Cu2HgO4 (I4_1/amd, #141); r2SCAN; formation energy -0.52 eV/atom